- a-InGaZnO$_4$ at a low density of 4.75 g/cm³, Zn atom (bonded to 4 O; 3.98 Å from the defect) at an O vacancy holding one H (charge -1; as H on metal; the missing O was bonded to 3 In; nearest metals In at 1.6 Å, In at 1.9 Å, In at 2.1 Å, Zn at 3.0 Å and Zn at 3.3 Å): DFT-r2SCAN (remark: such values missed their lab check; a learned potential made the glass; it may ionize in a larger cell; metals trap two of the electrons, and in HSE06 such forms are almost never as stable as charge +1) zinc-67 quadrupolar coupling C_Q 26.5 MHz, quadrupolar asymmetry 0.19